First-principles data

When Li$_{2}$TiF$_{6}$ (P-31m) is calculated with DFT-PBEsol (remark: doubtful), the electron band mass is 8.96 m₀.
We ran mBEEF on ZnTe (F-43m) (+4.5% shear strain between [001] and [110]) (remark: doubtful: the cell may not be fully relaxed) and found that its E(ε) − E(0) is 6.879 meV atom⁻¹ and its tangential stress is 1.194 GPa.
When ZrWSn$_{2}$Se$_{8}$ (C2/m) is calculated with DFT-PBEsol, the cell volume per atom is 25.4 A^3/atom.
We ran r²SCAN+rVV10 on SnGeBi$_{2}$S$_{5}$ (R3m) and found that its formation energy from the elements is -0.40 eV atom⁻¹.